Calculated properties

Ti2VMoN2 (space group Imm2) was studied in r2SCAN meta-GGA, where its density of states within about 0.2 eV of the Fermi energy equals 0.655 states/eV per atom, its direction-averaged Drude plasma frequency equals 2.968 eV and its direction-averaged ρλ equals 15.27 10⁻¹⁶ Ω m².
CuRuMo2 (space group Fm-3m) was studied in BEEF-vdW, where its density of states within about 0.2 eV of the Fermi energy equals 1.392 states/eV per atom, its mean Fermi speed equals 2.979 10⁵ m/s, its direction-averaged Drude plasma frequency equals 5.525 eV and its direction-averaged ρλ equals 6.291 10⁻¹⁶ Ω m².
Within GGA-PBEsol, Ni2HfSi3 (space group P-4m2) is found to have a density of states within about 0.2 eV of the Fermi energy of 0.353 states/eV per atom, a Hill shear modulus of 50.02 GPa, a polycrystalline Young's modulus (Hill) of 135.5 GPa, an elastic tensor component C11 of 257.6 GPa, an elastic tensor component C12 of 89.54 GPa and an elastic tensor component C13 of 113.8 GPa.
NiYGe2 (space group Amm2) was studied in HSE06 hybrid DFT, where its density of states within about 0.2 eV of the Fermi energy equals 0.335 states/eV per atom and its mean Fermi speed equals 4.654 10⁵ m/s.
Within HSE06 hybrid DFT, ZrVC (space group Cmmm) (on the lattice of TiVC) is found to have a density of states within about 0.2 eV of the Fermi energy of 0.342 states/eV per atom.
Cu3BiS4 (space group I-42m) (on the lattice of Cu3SbS4) was studied in r²SCAN+SOC, where its density of states within about 0.2 eV of the Fermi energy equals 0.541 states/eV per atom.
AgZn3 (space group P-6m2) (on the lattice of Au3Ag) was studied in TM (remark: doubtful), where its density of states within about 0.2 eV of the Fermi energy equals 0.343 states/eV per atom and its mean Fermi speed equals 8.990 10⁵ m/s.
Ni4PtZr (space group F-43m) (at 7.5 GPa) was studied in HSE03, where its density of states within about 0.2 eV of the Fermi energy equals 0.612 states/eV per atom.
Within HSEsol, Ir7In (space group Fm-3m) is found to have a density of states within about 0.2 eV of the Fermi energy of 0.703 states/eV per atom.
Ni4Nb (space group I4/m) (on the lattice of NbPt4) was studied in r2SCAN meta-GGA, where its density of states within about 0.2 eV of the Fermi energy equals 1.631 states/eV per atom.
Nb3Ta2C2N3 (space group P-6m2) (on the lattice of Ta2Mo3C2N3) was studied in r²SCAN+D3(BJ), where its density of states within about 0.2 eV of the Fermi energy equals 0.374 states/eV per atom.
Within OFR2, Ga2Ir2Sc (space group I4/mmm) is found to have a density of states within about 0.2 eV of the Fermi energy of 0.482 states/eV per atom.